Ru4Ir5 (I4/mmm)
functional: r²SCAN
D_calc: 18.14 g/cm³
energy above the convex hull of competing phases: 26 meV atom⁻¹
cohesive energy Ec: 6.76 eV per atom
electronic DOS g(EF): 0.87 per eV per atom